First-principles data

rev-vdW-DF2 run on PbSi3C3Sn in P3m1 finished: V/N = 15.3 Å^3/atom
PET-OMAD-S (machine-learned potential) run on CsSnBrI2 perovskite in #123, -0.75% biaxial strain in the (001) plane finished: V/N = 42.6 Å^3/atom
PBEsol run on B20 CoSi, +0.8% biaxial strain in the (111) plane finished: V/N = 10.7 Å^3/atom
PBE run on Hf4ZnSi in I422, +1% uniaxial strain along [110] finished: V/N = 19.3 Å^3/atom
rigid-ion Morse (force field) run on Mg1 O5 Zn4 in #160 finished: V/N = 11.7 Å^3/atom
PET-MAD-S 1.6 (machine-learned potential) run on O12 Sr4 Ti3 Zr1 in #47, +1% biaxial strain in the (010) plane finished: V/N = 12.7 Å^3/atom
PET-OMAD-S (machine-learned potential) run on N1 Ti1 W1 in #156 finished: V/N = 11.9 Å^3/atom
PBE run on Al1 In4 P5 in #160, -2.4% biaxial strain in the (10-10) plane finished: V/N = 24.5 Å^3/atom